Calculated properties

[r2SCAN meta-GGA] low-density a-InGaZnO4 model with ρ = 5.53 g·cm⁻³, O atom (bonded to 1 Ga and 3 Zn at 1.86 to 2.16 Å), defect-free, quenched sample 5 (remark: such values missed their lab check; a learned potential made the glass): ¹⁷O NMR quadrupolar coupling parameter C_Q = 3.80 MHz, electric field gradient asymmetry parameter = 0.87